Simulation summary

Formula  Space group  System  expt.  Method  Remark  Result
Ca₄H₆BrCl  No. 12  +3% uniaxial strain parallel to [010]  -  GGA-PBEsol  -  harmonic mean of the directional hole effective masses 0.209 mₑ; energy relative to the unstrained structure 2.424 meV atom⁻¹; tension-positive uniaxial stress 2.123 GPa
TiNi  P4/nmm  -  TiNi (phase not stated): formation enthalpy = -66.53 kJ/mol (298 K)  RPA@r2SCAN  -  E_f -0.25 eV per atom
HfPbO₄  No. 65  -  -  PET-OMat-S (machine-learned potential)  -  atomic volume 13.7 Å^3/atom
CuZnSi2O6  P3m1  -  -  GGA-PBEsol  -  atomic volume 9.5 Å^3/atom
YNbSe₄  No. 88  -  -  evGW0@r2SCAN  -  calculated bandgap energy 1.38 eV
V₆MnCo  No. 65  chemically ordered, P4/mmm  -  r2SCAN+rVV10  -  atomic volume 12.1 Å^3/atom
PdPt3Ge8  Pm-3m  -  -  PBEsol+DMFT  -  largest paramagnetic-state d-shell local moment at long times 0.018 μ_B; maximum equal-time d-shell moment 0.781 μ_B; effective mass enhancement 1.002
Ba2BiI  R-3m  -  -  evGW0@r2SCAN  -  calculated bandgap energy 1.86 eV
Ni7AuSn8  P-3m1  -  -  r²SCAN  -  density of states within about 0.4 eV of the Fermi energy 0.456 states/eV per atom; G_Hill 52.66 GPa; polycrystalline Young's modulus (Hill) 138.0 GPa; elastic modulus C11 171.8 GPa; elastic modulus C12 104.1 GPa; elastic modulus C13 81.85 GPa
MnCo₂Al  No. 221  -  -  r²SCAN  -  crystallographic density D_x 7.202 g/cc; avg. NN distance r_NN 2.460 angstrom; unit-cell parameter a 5.690 angstrom
Zn₇Cu  No. 69  biaxial ε_∥ = -1.5%, (010) plane  -  GGA-PBEsol  doubtful: the k-mesh, or the interpolation on it, may be too coarse  density of states within about 0.2 eV of the Fermi energy 0.301 states/eV per atom
TaNiGa  No. 63  biaxial ε_∥ = -1%, (010) plane  -  r²SCAN  -  atomic volume 14.1 Å^3/atom
HfTeF2  Pmmn  -  -  HSE06+BSE  -  median photon energy hν for optical transitions 3.902 eV
Hf2MoPb  P4/mmm  -  -  OFR2  -  atomic volume 19.9 Å^3/atom
C₁₆Co₂F₂₄S₈  No. 2  -  -  LDA  doubtful: it includes the strain energy of another functional's geometry  E_f -1.19 eV per atom
WTeO₆  No. 191  biaxial ε_∥ = -1.2%, (112̄0) plane  -  GGA-PBEsol  -  atomic volume 14.5 Å^3/atom